Calculated properties

According to HSE06 + spin-orbit coupling, the junction between Ge and Ge0.625Si0.375 on a (001) Ge substrate has a conduction band offset (Ge0.625Si0.375 relative to Ge) of -0.217 eV, a valence band offset (Ge relative to Ge0.625Si0.375) of 0.220 eV, a calculated Eg(Ge) of 0.716 eV and a calculated Eg(Si0.375Ge0.625) of 0.719 eV.
According to HSE06 + spin-orbit coupling, the junction between In0.1875Al0.6875Ga0.125P0.0625Sb0.9375 and InSb0.25As0.75 on a (001) InSb0.25As0.75 substrate has a conduction band offset (InSb0.25As0.75 relative to In0.1875Al0.6875Ga0.125P0.0625Sb0.9375) of -1.38 eV, a valence band offset (In0.1875Al0.6875Ga0.125P0.0625Sb0.9375 relative to InSb0.25As0.75) of 0.0468 eV, a calculated Eg(In0.1875Al0.6875Ga0.125P0.0625Sb0.9375) of 1.38 eV and a calculated Eg(InAs0.75Sb0.25) of 0.0541 eV.
According to a dielectric-dependent hybrid + spin-orbit coupling, the junction between LaScO3 and BaZrO3 on a (001) LaSc0.75Lu0.25O3 substrate (remark: this method failed a lab check: barrier for electrons) has a conduction band offset (BaZrO3 relative to LaScO3) of -1.22 eV.
According to HSE06 + spin-orbit coupling, the junction between Al0.9375In0.0625N and Ga0.1875Al0.8125N on a (0001) GaN substrate has a conduction band offset (Ga0.1875Al0.8125N relative to Al0.9375In0.0625N) of 0.00343 eV, a calculated Eg(In0.0625Al0.9375N) of 4.72 eV and a calculated Eg(Al0.8125Ga0.1875N) of 4.67 eV.
According to a dielectric-dependent hybrid + spin-orbit coupling, the junction between SrTi0.25Sn0.75O3 and SrTi0.75Zr0.25O3 on a (001) KNbO3 substrate (remark: this method failed a lab check: barrier for electrons) has a conduction band offset (SrTi0.75Zr0.25O3 relative to SrTi0.25Sn0.75O3) of -0.994 eV.
At the HSE06 + spin-orbit coupling level, the junction between GaN and Ga0.375Al0.625N on a (10−10) GaN substrate shows a conduction band offset (Ga0.375Al0.625N relative to GaN) of 0.624 eV, a calculated Eg(GaN) of 3.22 eV and a calculated Eg(Al0.625Ga0.375N) of 4.29 eV.
According to HSE06 + spin-orbit coupling, the junction between Al0.5In0.5As and InP on a (001) InP substrate has a conduction band offset (InP relative to Al0.5In0.5As) of -0.222 eV, a valence band offset (Al0.5In0.5As relative to InP) of 0.177 eV, a calculated Eg(In0.5Al0.5As) of 1.43 eV and a calculated Eg(InP) of 1.38 eV.
According to HSE06 + spin-orbit coupling, the junction between Ga0.1875In0.8125As and In0.6875Ga0.3125As0.5P0.5 on a (001) InP substrate has a conduction band offset (In0.6875Ga0.3125As0.5P0.5 relative to Ga0.1875In0.8125As) of 0.263 eV, a valence band offset (Ga0.1875In0.8125As relative to In0.6875Ga0.3125As0.5P0.5) of 0.261 eV, a calculated Eg(In0.8125Ga0.1875As) of 0.421 eV and a calculated Eg(In0.6875Ga0.3125As0.5P0.5) of 0.945 eV.
According to HSE06 + spin-orbit coupling, the junction between Zn0.75Cd0.25S0.8125Te0.1875 and Cd0.25Zn0.75S on a (001) GaAs substrate has a conduction band offset (Cd0.25Zn0.75S relative to Zn0.75Cd0.25S0.8125Te0.1875) of 0.0491 eV, a valence band offset (Zn0.75Cd0.25S0.8125Te0.1875 relative to Cd0.25Zn0.75S) of 0.558 eV, a calculated Eg(Zn0.75Cd0.25S0.8125Te0.1875) of 2.12 eV and a calculated Eg(Zn0.75Cd0.25S) of 2.73 eV.
According to HSE06 + spin-orbit coupling, the junction between CdTe0.1875Se0.8125 and CdSe on a (110) CdSe substrate has a conduction band offset (CdSe relative to CdTe0.1875Se0.8125) of -0.109 eV, a valence band offset (CdTe0.1875Se0.8125 relative to CdSe) of 0.293 eV, a calculated Eg(CdSe0.8125Te0.1875) of 1.20 eV and a calculated Eg(CdSe) of 1.39 eV.
According to HSE06 + spin-orbit coupling, Hg0.375Zn0.625S0.625Se0.375/Hg0.3125Zn0.6875Se on Hg0.3125Zn0.6875Se(110) has a conduction band offset (Hg0.3125Zn0.6875Se relative to Hg0.375Zn0.625S0.625Se0.375) of 0.102 eV, a valence band offset (Hg0.375Zn0.625S0.625Se0.375 relative to Hg0.3125Zn0.6875Se) of -0.174 eV, a calculated Eg(Hg0.375Zn0.625S0.625Se0.375) of 1.36 eV and a calculated Eg(Hg0.3125Zn0.6875Se) of 1.29 eV.
At the HSE06 + spin-orbit coupling level, GaSb/Zn0.75Cd0.25Te on GaSb(110) (remark: this method failed a lab check: barrier for electrons) shows a conduction band offset (Zn0.75Cd0.25Te relative to GaSb) of 0.444 eV.
According to HSE06 + spin-orbit coupling, the junction between Hg0.0625Cd0.9375S0.3125Se0.5Te0.1875 and Al0.1875In0.8125As on a (110) MgS0.5Te0.5 substrate (remark: this method failed a lab check: barrier for electrons) has a conduction band offset (Al0.1875In0.8125As relative to Hg0.0625Cd0.9375S0.3125Se0.5Te0.1875) of -0.0807 eV.
According to HSE06 + spin-orbit coupling, the junction between Cd0.875Zn0.125Se and CdSe on a (001) Zn0.25Cd0.75Se substrate has a conduction band offset (CdSe relative to Cd0.875Zn0.125Se) of -0.0754 eV, a valence band offset (Cd0.875Zn0.125Se relative to CdSe) of -0.00759 eV, a calculated Eg(Zn0.125Cd0.875Se) of 1.44 eV and a calculated Eg(CdSe) of 1.35 eV.
According to a dielectric-dependent hybrid + spin-orbit coupling, the junction between β-Ga1.75In0.25O3 and β-In0.25Al0.75GaO3 on a (−201) β-Ga2O3 substrate has a conduction band offset (β-In0.25Al0.75GaO3 relative to β-Ga1.75In0.25O3) of 0.560 eV, a calculated Eg(β-Ga1.75In0.25O3) of 4.87 eV and a calculated Eg(β-In0.25Al0.75GaO3) of 5.53 eV.
According to HSE06 + spin-orbit coupling, the junction between InAs and In0.5Al0.1875Ga0.3125As0.8125Sb0.1875 on a (001) InAs substrate has a conduction band offset (In0.5Al0.1875Ga0.3125As0.8125Sb0.1875 relative to InAs) of 0.332 eV, a valence band offset (InAs relative to In0.5Al0.1875Ga0.3125As0.8125Sb0.1875) of -0.158 eV, a calculated Eg(InAs) of 0.300 eV and a calculated Eg(In0.5Al0.1875Ga0.3125As0.8125Sb0.1875) of 0.473 eV.